Simulation summary

trigonal ScYAl2O6 [P-3m1], +1.6% biaxial strain in the (11-20) plane, other dimensions held; PBEsol; electron effective mass: 0.41 electron masses
half-Heusler LuNiBi; PBE; volume: 22.2 Å³ per atom
tetragonal SnO2 [P42/nmc]; LDA; density: 7.517 g/cm³; lattice constant a: 3.537 Å; lattice constant c: 5.322 Å; mean distance from the Sn site to its 8 nearest neighbours: 2.230 Å; vs experiment: SnO2 (tetragonal, hexagonal or orthorhombic): density 6.95 g/cm³
tetragonal ordered Mg0.5Cd0.5Te [P4/mmm], -0.5% uniaxial strain along [001]; PBEsol (remark: without LO-TO splitting); highest zone-center phonon: 170 cm⁻¹